Computed values

In2AlN3 [No. 36] | DFT-r2SCAN | minimum aluminum–nitrogen bond distance d_min 1.89 angstrom | minimum indium–nitrogen bond distance d_min 2.16 angstrom
Zr3AgN [No. 221] | DFT-r2SCAN | minimum zirconium–nitrogen bond distance d_min 2.23 angstrom | minimum zirconium–silver bond distance d_min 3.16 angstrom
ZrCrMn [Imma] | DFT-r2SCAN | minimum chromium–manganese bond distance d_min 2.57 angstrom | minimum zirconium–manganese bond distance d_min 2.95 angstrom
La4Sb3Te [No. 139] | r²SCAN+rVV10 | minimum lanthanum–antimony bond distance d_min 3.21 angstrom | minimum lanthanum–tellurium bond distance d_min 3.26 angstrom
Sc5In3 [No. 193] | DFT-r2SCAN | minimum scandium–indium bond distance d_min 2.97 angstrom
Ti5Nb2 [C2/c] | DFT-r2SCAN | minimum Nb–Nb interatomic distance 2.76 angstrom | minimum Ti–Ti interatomic distance 2.76 angstrom | minimum titanium–niobium bond distance d_min 2.77 angstrom
LiScPdSn [No. 216] | DFT-r2SCAN | minimum lithium–scandium bond distance d_min 2.81 angstrom | minimum lithium–tin bond distance d_min 2.81 angstrom | minimum scandium–palladium bond distance d_min 2.81 angstrom
Ta2Mn [No. 139] | DFT-r2SCAN | minimum tantalum–manganese bond distance d_min 2.65 angstrom
Ba2Cu3In [No. 69] | DFT-r2SCAN | minimum Cu–Cu interatomic distance 2.47 angstrom | minimum copper–indium bond distance d_min 2.68 angstrom | minimum barium–copper bond distance d_min 3.37 angstrom | minimum barium–indium bond distance d_min 3.55 angstrom
Ba3Sn4P6 [No. 11] | r²SCAN+rVV10 | minimum tin–phosphorus bond distance d_min 2.50 angstrom | minimum barium–phosphorus bond distance d_min 3.13 angstrom
Na2SrHgF8 [No. 10] | DFT-r2SCAN | minimum mercury–fluorine bond distance d_min 2.09 angstrom | minimum sodium–fluorine bond distance d_min 2.33 angstrom | minimum strontium–fluorine bond distance d_min 2.42 angstrom
V2FePt3 [No. 65] | DFT-r2SCAN | minimum vanadium–platinum bond distance d_min 2.70 angstrom | minimum iron–platinum bond distance d_min 2.71 angstrom
MgZr [No. 129] | DFT-r2SCAN | minimum Mg–Mg interatomic distance 3.08 angstrom | minimum Zr–Zr interatomic distance 3.08 angstrom
MgZn2WO6 [R3] | DFT-r2SCAN | minimum tungsten–oxygen bond distance d_min 1.86 angstrom | minimum zinc–oxygen bond distance d_min 1.91 angstrom | minimum magnesium–oxygen bond distance d_min 2.04 angstrom
LiBa4Np3O12 [No. 229] | DFT-r2SCAN | minimum neptunium–oxygen bond distance d_min 2.01 angstrom | minimum lithium–oxygen bond distance d_min 2.32 angstrom | minimum barium–oxygen bond distance d_min 3.07 angstrom
LiCuZrTe3 [No. 12] | r²SCAN+rVV10 | minimum copper–tellurium bond distance d_min 2.58 angstrom | minimum lithium–tellurium bond distance d_min 2.71 angstrom | minimum zirconium–tellurium bond distance d_min 2.75 angstrom
CsK2CuO2 [No. 139] | DFT-r2SCAN | minimum copper–oxygen bond distance d_min 1.78 angstrom | minimum potassium–oxygen bond distance d_min 2.71 angstrom | minimum cesium–oxygen bond distance d_min 3.05 angstrom
Pa2Br5 [P21/m] | r²SCAN+rVV10 | minimum protactinium–bromine bond distance d_min 2.92 angstrom
CsInPu2Cl8 [No. 10] | r²SCAN+U | minimum plutonium–chlorine bond distance d_min 2.67 angstrom | minimum indium–chlorine bond distance d_min 3.15 angstrom | minimum cesium–chlorine bond distance d_min 3.36 angstrom
RaCo2F6 [No. 162] | r²SCAN+U | minimum cobalt–fluorine bond distance d_min 2.05 angstrom | minimum radium–fluorine bond distance d_min 2.68 angstrom
La2Rh4Ge3Sb [No. 115] | DFT-r2SCAN | minimum rhodium–germanium bond distance d_min 2.47 angstrom | minimum rhodium–antimony bond distance d_min 2.57 angstrom | minimum lanthanum–rhodium bond distance d_min 3.30 angstrom
filled skutterudite NdOs4As12 | DFT-r2SCAN | minimum osmium–arsenic bond distance d_min 2.46 angstrom | minimum neodymium–arsenic bond distance d_min 3.24 angstrom
HfPtAu [P4/nmm] | DFT-r2SCAN | minimum hafnium–platinum bond distance d_min 2.77 angstrom | minimum platinum–gold bond distance d_min 2.81 angstrom
Hf3PdAl3Si2 [P-62m] | DFT-r2SCAN | minimum palladium–aluminum bond distance d_min 2.54 angstrom | minimum aluminum–silicon bond distance d_min 2.55 angstrom | minimum hafnium–silicon bond distance d_min 2.78 angstrom